{"formula": "D011 NiAl₃", "xc": "r²SCAN", "400–700 nm absorption cross section per volume of a sphere in water in the small-particle limit [μm²/μm³]": 9.7, "700–1350 nm absorption cross section per volume of a sphere in water in the small-particle limit [μm²/μm³]": 3.3}